compound & space group & case & theory & volume per atom [Å3/atom] \\
\hline
trigonal Zn$_5$HgMg$_2$Se$_8$ & P3m1, no. 156 & uniaxial strain ∥ [11$\bar{2}$0]: -1.5% & SevenNet-0 (machine-learned potential) & 25 \\
tetragonal CuAuSrGe$_2$ & I$\bar{4}$m2, no. 119 & (001) plane strained biaxially by +0.75% & MS-B86bl & 20 \\
Na6In2As3P & Cm & - & PBEsol & 25 \\
Sn7C & Pmm2 & +0.75% uniaxial strain along [001] & HSE06 & 29 \\